Computed values

| formula | space group | system | functional | remark | result |
|---|---|---|---|---|---|
| amorphous Ga-Zn oxide (Ga:Zn = 1:2) | - | O atom (bonded to 1 Ga and 2 Zn at 1.83 to 1.94 Å), defect-free, quenched sample 6 | HSE06 on r²SCAN geometries | such values missed their lab check; a learned potential made the glass | quadrupole coupling C_Q of ¹⁷O 4.66 MHz |
| AlN (wurtzite), Zn content 8.33% and Zr content 8.33% of cation sites | - | (0001) film at +3% biaxial strain, one quasi-random Al40Zn4Zr4N48 cell, uniform polarization reversal through the layered hexagonal structure | DFT-LDA | the same calculation in r2SCAN+rVV10 missed its lab check; real films switch at far lower fields | intrinsic coercive field from the path's steepest slope (forward) 15.8 MV/cm; intrinsic coercive field from the path's steepest slope (backward) 16.3 MV/cm |
| zinc-blende BN | - | Mo at an interstitial site, neutral | r²SCAN + T-matrix | not checked against measurements | lowest resonant phonon-scattering frequency (sharp or broad, from the scattering phase shifts) 5.9 THz |
| a-InGaZnO (In:Ga:Zn = 1:2:1) | - | O atom (bonded to 2 Ga and 2 Zn; 3.58 Å from the defect) at an O vacancy holding one H (charge -1; as H on metal; the missing O was bonded to 2 Ga and 1 Zn; nearest metals Ga at 1.4 Å, Ga at 2.1 Å, Zn at 2.6 Å, Ga at 2.9 Å and Ga at 3.1 Å) | LAK on r²SCAN geometries | such values missed their lab check; a learned potential made the glass; it may ionize in a larger cell; metals trap two of the electrons, and in HSE06 such forms are almost never as stable as charge +1 | quadrupole coupling C_Q of ¹⁷O -3.09 MHz |
| hydroxylated hexagonal La2O3(0001), with 10.0 OH per nm² | - | surface O atom (bonded to H and 2 La, and to Zr of the adsorbate; 0.1 Å above the adsorbate-free surface's top heavy atom) beside the adsorbed product of the step O-H* + Zr(NMe2)4 → O-Zr(NMe2)3* + HNMe2, coverage 0.83 per nm² | r²SCAN ΔSCF on r²SCAN+rVV10 geometries | its lab check passed, but had no case like this; one of several forms of this termination; the surface is metastable, as it has a lower form; the substrate's O line converged slowly; the product may have lower forms | initial-state part of the O 1s shift (relative to the substrate's own line) 1.39 eV |
| interstitial H near the interface of SiO2 on Ge(001) | - | 0.4 Å into the amorphous SiO2 from interface 2, bonded to 1 O at charge +1, bonded to 1 O at charge -1 | HSE06 hybrid DFT | one site in one model; its rebonding leaves an atom further out short of a bond; the H stays a proton, with its electrons on the stack's own atoms; its depth differs with its charge | net spin moment (charge state -1) 0.00 μB; length of the H atom's shortest bond, to O (charge state -1) 0.966 Å; intrinsic atomic orbital (IAO) charge of the H atom (charge state -1) 0.40 e |
| polar orthorhombic ZrO2 (space group Pca2_1) with 3.12% of the cations replaced by La and 3.12% by V | - | stress-free, one quasi-random Zr30LaVO64 cell | HSE06 on r²SCAN+rVV10 geometries | not checked against measurements | calculated band gap (counting any defect levels) 3.23 eV |
| bilayer of GaSe-type GaInS2 (S-In-Ga-S from the bottom) on PtSe2 in AbC CbbC stacking | - | sites lettered from the bottom, anions in capitals, strained to a common lattice | r²SCAN+rVV10 | not checked against measurements | energy relative to AbC AccA stacking 78.00 meV per unit cell; interlayer spacing between the facing atomic planes 3.780 Å; electrostatic potential step (vacuum above minus below) 418.6 mV |
| gaseous S(NMe2)2 | - | name: bis(dimethylamido)sulfur | ωB97M-V//ωB97X-D3(BJ) | - | change in the cation's energy on relaxing from the neutral's geometry -1.00 eV |
| fluorinated bixbyite Y2O3(111) surface with 3.1 bridging F/nm² | - | etch step *YF + HF(g) → *YF-F + H (on 1 O), where F is shared with Y and Y (HF splitting its H-F bond), at a site with one Y that starts bonded to O at 2.21, O at 2.27, O at 2.30, O at 2.32, O at 2.34 and F at 2.40 Å, 1.94 nm² cell | r²SCAN+rVV10 | - | length of the new Y-F bond in the product 2.47 Å |
| hexagonal tantalum boride (TaB2) | #191 | substitutional Be impurity at the B site | RPBE on r²SCAN geometries | not checked against measurements | solution energy (against bulk Be and bulk B) -0.27 eV |
| IrO2 | P42/mnm | dissolved Ta, rich limits set by the pure elements or spontaneous vacancies, ignoring other compounds | PBEsol on r²SCAN geometries | the same calculation in r2SCAN missed its lab check; this route is in doubt | equilibrium activation energy of diffusion by Ir vacancies, from its most stable site (Ir-rich) 7.34 eV; equilibrium activation energy of diffusion by Ir vacancies, from its most stable site (O-rich) 4.68 eV |
| Ru(C6H6)(tmm) adsorbed on Ru(0001) precovered with 10.1 O per nm² | - | 1.59 nm² cell, tmm: trimethylenemethane | r²SCAN+rVV10//rev-vdW-DF2 | the same calculation in rev-vdW-DF2 missed its lab check on clean surfaces | adsorption energy (negative if bound) -1.38 eV; change in adsorption energy from the clean surface (positive if weaker) 0.71 eV |
| cubic Dy2O3 | - | substitutional Na impurity at the Dy site, on the 8a site with 6 O neighbours at a mean 2.28 Å, with the pure elements as reservoirs | HSE06 hybrid DFT | the guest's 4f shell is frozen; not checked against measurements | formation energy with Fermi level in mid gap 6.51 eV; most stable charge with Fermi level in mid gap -2 e; formation energy with Fermi level at valence band top (charge +2) 7.94 eV; formation energy with Fermi level at valence band top (charge 0) 9.88 eV; formation energy with Fermi level at valence band top (charge -1) 10.89 eV; formation energy with Fermi level at valence band top (charge -2) 11.97 eV |
| freestanding ZnO thin film with (0001) orientation and 7 cation layers derived from the wurtzite structure (P63mc) | - | 2×2 cell, with 2 × (OH⁻ added on the positive face and H⁺ added on the negative face), doped with 1 In for Zn and 1 N for O per 36 Å² cell, dopants in the middle layers | LDA on r²SCAN+rVV10 geometries | not checked against measurements | solution energy (taking up bixbyite In2O3 and NH3 and giving off wurtzite ZnO and H2O) 2.081 eV per In |
| amorphous InZnO_x (In/Zn = 1/2) | - | H atom (neighbours Zn at 1.67 Å (which has 3 O), Zn at 1.70 Å (3 O); nearest O at 2.61 and 2.81 Å) at an O vacancy holding one H (charge +1; as H on metal; the missing O was bonded to 1 In and 3 Zn; nearest metals Zn at 1.9 Å, Zn at 2.0 Å, In at 2.3 Å, Zn at 2.6 Å and Zn at 3.4 Å) | LAK on r²SCAN geometries | such values missed their lab check, which had only other elements; a learned potential made the glass | quadrupole coupling C_Q of ²H 0.058 MHz; field-gradient asymmetry η 0.38 |
| diffusion of subsurface B toward the Al/Rh-terminated RhAl(110) surface | - | 1.3 B atoms/nm², from its most stable site up to 2.15 Å deep to that on the surface | rev-vdW-DF2 | not checked against measurements; run without spin, though it may be magnetic | overall barrier (without zero-point energy) 0.20 eV; zero-point correction to the barrier 0 eV; rate prefactor (300 °C) 6.3e+12 s⁻¹ |
| gas-phase dissociative electron attachment e⁻ + CuCl(C2Me2) → Cu(C2Me2)⁻ (as loosely held pieces) + Cl | - | C2Me2: 2-butyne | CCSD(T)//ωB97X-D3(BJ) | not checked against measurements | thermochemical threshold energy at 0 K 4.27 eV |
| interstitial H atom near the interface of Al2O3 with Al0.25Ga0.75N(0001) | - | 0.9 Å into the Al0.25Ga0.75N from interface 2, the N face, (000-1), of Al0.25Ga0.75N against Al2O3, bonded to 1 N at charge +1, bonded to 2 Al at charge -1 | r2SCAN meta-GGA | one site in one model; the H stays a proton, with its electrons on the stack's own atoms; its depth differs with its charge; the same calculation in HSE06 missed its lab check | effective correlation energy U (charge 0) -2.65 eV |
| a-InGaZnO (In:Ga:Zn = 5:1:6) | - | In atom (bonded to 5 O; 3.42 Å from the defect) at an O vacancy with one H 2.7 Å away (charge -1; as H on metal; the missing O was bonded to 2 In and 2 Zn; the metals nearest to the vacant site are In at 1.7 Å, Zn at 1.9 Å, In at 2.0 Å, Zn at 2.7 Å and Ga at 3.6 Å) | LAK on r²SCAN geometries | such values missed their lab check, which had only other elements; a learned potential made the glass; it may ionize in a larger cell; metals trap two of the electrons, and in HSE06 such forms are almost never as stable as charge +1 | quadrupole coupling C_Q of ¹¹⁵In 182 MHz |
| reaction 3/2 [RhCl(CO)2]2(g) + 11/2 SiH4(g) → Rh3Si4(s) + 3/2 SiCl2(g) + 6 CO(g) + 11 H2(g) | - | - | optB88-vdW//rev-vdW-DF2 | this method missed its lab check, putting depositions too far uphill | electronic reaction energy -0.34 eV |
| hydrogenated amorphous silicon, with 10% H (modelled as H12Si108) | - | reaction Si-H + HBr → Si-Br + H2 of one molecule with one Si-H bond, at one 1.49 Å bond picked for a low transition state, with the attacked Si bonded to H at 1.49, Si at 2.32, Si at 2.32 and Si at 2.35 Å, and the leaving H to 1 Si | PBE0-D3(BJ) on r²SCAN+rVV10 geometries | a learned potential made the glass | calculated gap of the cell at Γ (before the molecule comes) 2.23 eV; calculated gap of the cell at Γ (with the molecule beside it, before it reacts) 2.25 eV; calculated gap of the cell at Γ (in the product) 2.26 eV |
| the gas-phase ligand exchange SiBr4 + BCl3 → SiBr3Cl + BBrCl2 | - | - | transition-state theory with Eckart tunneling on PW6B95-D3(BJ)//ωB97X-D3(BJ) | not checked against measurements | log10 of the rate constant in cm³ molecule⁻¹ s⁻¹ (100 °C, high-pressure limit) -33.9; log10 of the rate constant in cm³ molecule⁻¹ s⁻¹ (200 °C, high-pressure limit) -29.8; log10 of the rate constant in cm³ molecule⁻¹ s⁻¹ (300 °C, high-pressure limit) -27.1; log10 of the rate constant in cm³ molecule⁻¹ s⁻¹ (400 °C, high-pressure limit) -25.2 |
| amorphous In2O3 | - | O atom (bonded to 3 In; 2.75 Å from the defect) (the higher in coupling of 2 such) at interstitial H (charge -1; as H on metal; nearest metals In at 2.1 Å, In at 2.2 Å, In at 2.4 Å, In at 2.5 Å and In at 3.2 Å) | LAK on r²SCAN geometries | such values missed their lab check; a learned potential made the glass; usually not the lowest form at this charge; includes a lasting rearrangement of the glass | quadrupole coupling C_Q of ¹⁷O 5.19 MHz |
| a-InGaZnO (In:Ga:Zn = 1:4:1) | - | O atom (bonded to 1 In and 2 Ga at 1.84 to 2.16 Å), defect-free, quenched sample 5 | HSE06 on r²SCAN geometries | such values missed their lab check; a learned potential made the glass | quadrupole coupling C_Q of ¹⁷O 6.33 MHz |
| a-InGaZnO (In:Ga:Zn = 2:1:1) | - | O atom (bonded to 1 In, 1 Ga and 1 Zn; 3.23 Å from the defect) at interstitial H (charge -1; as a hydroxyl; nearest metals In at 2.4 Å, Ga at 2.5 Å, In at 2.8 Å, In at 2.8 Å and In at 3.2 Å) | HSE06 on r²SCAN geometries | such values missed their lab check; a learned potential made the glass; it may ionize in a larger cell; metals trap two of the electrons, and in HSE06 such forms are almost never as stable as charge +1; includes a lasting rearrangement of the glass | quadrupole coupling C_Q of ¹⁷O -5.55 MHz |
| P-for-Si substitution at a Si dangling bond whose Si is back-bonded to two C and one N, near the nitrided SiO2/4H-SiC(11-20) interface | - | 0.7 Å into the 4H-SiC from interface 1 | HSE06 hybrid DFT | one site in one model; one charge is only metastable; this method missed its lab check | transition level above valence band of 4H-SiC (+2/+1) -0.29 eV; transition level above valence band of 4H-SiC (0/-1) 4.18 eV; transition level above valence band of 4H-SiC (0/-2) 3.94 eV; transition level above valence band of 4H-SiC (-1/-2) 3.70 eV |
| otherwise H-terminated Si(110) | - | reaction I* + H* → HI(g) (recombinative desorption) at two top atoms that face each other across a trough (Si-I and Si-H), 1.25 nm² cell | rev-vdW-DF2//r²SCAN+rVV10 | not checked against measurements | reaction energy (to the separated products) 3.11 eV |
| aminated monoclinic HfO2(001), with 3.8 bridging NH2 and 3.8 bridging OH per nm² | - | band of the Hf-N stretch of NH bonded to two Hf and Mo (mixed with the antisymmetric Hf-O stretch of OH bonded to two Hf; bend of OH bonded to two Hf and Mo; one mode per cell) at the reacting site after the step N-H* + MoO2Cl2 → N-MoO2Cl* + HCl, 1.1 nm² cell | r²SCAN+rVV10 | such values missed their lab check in r2SCAN+rVV10; the product may have lower forms; less sure, as it couples to atoms that were held | harmonic wavenumber 611 cm-1 |
| orthorhombic antipolar ZrO2 (space group No. 61, Pbca) containing titanium on 12.5% of its cation sites | - | clamped to the polar phase's (001) plane at -2% biaxial strain, in its own lowest orientation, one quasi-random Zr28Ti4O64 cell | r²SCAN+rVV10 | not checked against measurements | shortest edge of the pseudocubic cell 4.916 Å; middle edge of the pseudocubic cell 5.155 Å; longest edge of the pseudocubic cell 5.221 Å |
| α-Al2O3 | - | substitutional Sc impurity at the Al site, net spin 1 μB at charge +1 and 0 μB at charge 0 | HISS | from an extrapolated curve; such values missed their lab check | relaxation energy (charge +1, from the geometry of charge 0) 1.69 eV; Huang Rhys factor (charge +1, from the geometry of charge 0) 28 |
| ZrN (100) surface, bare before adsorption, with 2.4 × 10¹⁴ S atoms/cm² adsorbed | - | removal of one surface atom as Zr(g), 0.84 nm² cell | RPBE//r²SCAN+rVV10 | not checked against measurements; an upper bound | removal energy (at the easiest site found, with any ligands taken from the surface) 8.18 eV |